When Na3BrF2 (space group No. 164) is calculated with PBEsol (remark: without LO-TO splitting), the ω_max(Γ) is 303 1/cm.
When PtNiCuAl3 (space group No. 99) is calculated with MACE-MPA-0 (machine-learned potential) (remark: without LO-TO splitting), the ω_max(Γ) is 329 1/cm.
We ran r2SCAN+rVV10 on LaIrNi (space group No. 74) and found that its mean density of states in a window of roughly ±0.2 eV centred on EF is 0.647 states/eV per atom.
We ran r²SCAN on Sn2Si2CGe3 (space group No. 38) and found that its a is 3.855 Å, its b is 7.931 Å, its cell parameter along the c axis is 11.27 Å, its calculated density is 5.047 g cm⁻³, its mean distance to the closest neighbouring atom is 2.282 Å and its shortest Ge nearest-neighbour distance is 2.343 Å.
When FeCo (space group No. 38) is calculated with PBEsol (remark: doubtful), the a is 3.887 Å, the b is 7.294 Å, the cell parameter along the c axis is 4.215 Å, the calculated density is 9.569 g cm⁻³ and the mean distance to the closest neighbouring atom is 2.395 Å. When FeCo (wairauite, Pm-3m) is measured, the density is 8.2 g/cm³.
We ran PBEsol on InMoO4F (space group No. 12) (+3% uniaxial strain parallel to [001]) and found that its calculated band-gap energy is 3.8 eV.
When In5GaP4Sb2 (space group No. 21) (-0.5% uniaxial strain parallel to [010]) is calculated with LDA, the strain energy is 0.097 meV atom⁻¹ and the applied uniaxial stress (σ > 0 for tension) is -0.257 GPa.
When Nb2Te (space group No. 129) is calculated with SCAN+rVV10, the mean density of states in a window of roughly ±0.4 eV centred on EF is 0.629 states/eV per atom.
When BaAl2PtSi (space group I4mm) is calculated with PET-OMAD-S (machine-learned potential), the bulk elastic modulus is 78 GPa.
When In4AlAs2NSb2 (space group No. 8) is calculated with HSE06, the calculated band-gap energy is 0.0 eV.
When La2Ag2SiAl (space group No. 156) is calculated with PET-OMat-S (machine-learned potential), the bulk elastic modulus is 62 GPa.
We ran r²SCAN on YPd2Al (space group No. 166) and found that its a is 4.383 Å, its cell parameter along the c axis is 13.58 Å, its calculated density is 7.247 g cm⁻³ and its mean distance to the closest neighbouring atom is 2.684 Å.
When 1T-niobium ditelluride (P = 2 GPa) is calculated with r²SCAN, the mean density of states in a window of roughly ±0.2 eV centred on EF is 0.614 states/eV per atom and the average Fermi velocity is 4.701 10⁵ m/s.
We ran r2SCAN-L on VPt2 (space group No. 139) and found that its mean density of states in a window of roughly ±0.2 eV centred on EF is 0.667 states/eV per atom and its average Fermi velocity is 3.286 10⁵ m/s.
When MgCdSTe (space group P3m1) (+1% uniaxial strain along [0001]) is calculated with HSEsol, the V/N is 28 Å³/atom.
When TaNi4Al5 (space group No. 123) is calculated with r2SCAN+rVV10 (remark: doubtful: it includes the strain energy of another functional's geometry), the enthalpy of formation is -0.6 eV atom⁻¹.
When Sc2InAlN4 (space group No. 166) (+2% uniaxial strain parallel to [0001]) is calculated with HSE03, the calculated band-gap energy is 2.3 eV.
We ran vdW-DF-cx on Si2CGe (space group P-4m2) (at 10 GPa) and found that its mean density of states in a window of roughly ±0.2 eV centred on EF is 0.189 states/eV per atom and its average Fermi velocity is 5.093 10⁵ m/s.
When GaAlN2 (space group R-3m) (+2.4% uniaxial strain along [11-20]) is calculated with PBEsol, the strain energy is 6.790 meV atom⁻¹ and the applied uniaxial stress (σ > 0 for tension) is 10.02 GPa.
When Y2ZnGeO6 (space group No. 146) is calculated with LDA, the lowest q = 0 optical phonon frequency ν_opt (minus sign if imaginary) is 152.5 1/cm.
We ran PBEsol on ScGaN2 (space group No. 166) and found that its V/N is 10 Å³/atom.
We ran r2SCAN+rVV10 on CdSn3O4 (space group No. 25) (remark: without LO-TO splitting) and found that its ω_max(Γ) is 522 1/cm.
When CrCo2Al (space group Fm-3m) (-1% biaxial strain in the (001) plane) is calculated with rSCAN, the net magnetic moment μ is 0.8 μ_B/atom. As measured, unstrained CrCo2Al (Fm-3m) has a saturation moment per atom of 0.388 μB (at 4.2 or 5 K).
When Cd2HgSeTe2 (space group Cm) (+2.25% shear strain between [001] and [010]) is calculated with HSE06 (remark: without LO-TO splitting), the ω_max(Γ) is 172 1/cm.
We ran M05-2X on Cu2CdSiS4 (space group Pmn21) (+0.75% uniaxial strain along [010]) and found that its calculated band-gap energy is 5.1 eV. Measurements on unstrained Cu2CdSiS4 (orthorhombic, Pmn21) find a band gap of 2.45 eV.
When L12 FePd3 is calculated with HSE06, the mean density of states in a window of roughly ±0.4 eV centred on EF is 0.374 states/eV per atom, the spin polarization near the Fermi level is -38.57 % and the maximum local spin moment is 3.855 Bohr magnetons. In the lab, FePd3 (Pm-3m) shows an ordered moment of 2.7 μB (Cu3Au type, for Fe).
When In2GaP3 (space group No. 146) is calculated with PET-OMat-S (machine-learned potential), the lowest q = 0 optical phonon frequency ν_opt (minus sign if imaginary) is 57.02 1/cm.
When GaAlBP3 (space group No. 156) is calculated with PBEsol, the harmonic average of the effective mass of holes over crystal directions is 0.274 m0, the polycrystalline shear modulus in the Voigt-Reuss-Hill approximation is 60.14 GPa, the Young's modulus (Voigt–Reuss–Hill average) is 150.1 GPa, the stiffness matrix element C11 is 174.1 GPa and the stiffness matrix element C12 is 52.18 GPa.
We ran PBEsol+SOC on WNbCSn (space group No. 164) and found that its mean density of states in a window of roughly ±0.2 eV centred on EF is 0.570 states/eV per atom.
We ran r²SCAN on Zn4STe3 (space group No. 156) and found that its lowest q = 0 optical phonon frequency ν_opt (minus sign if imaginary) is 35.78 1/cm, its average κL at 300 K is 6.272 W m⁻¹ K⁻¹, its 300 K lattice thermal conductivity (LTC) transverse to the c axis is 6.380 W m⁻¹ K⁻¹, its lattice thermal conductivity κL along c at 300 K is 6.056 W m⁻¹ K⁻¹ and its orientation-averaged phonon thermal conductivity at 300 K for isotopically pure material is 6.422 W m⁻¹ K⁻¹.
When Be2Cd3Te5 (space group I-4m2) is calculated with PBEsol, the lowest q = 0 optical phonon frequency ν_opt (minus sign if imaginary) is 29.26 1/cm, the average high-frequency dielectric constant is 8.415 and the long-wavelength refractive index n∞ averaged over polarisation directions is 2.901.
When LiBeBi (space group No. 186) is calculated with HLE16, the effective mass of electrons is 0.32 m0.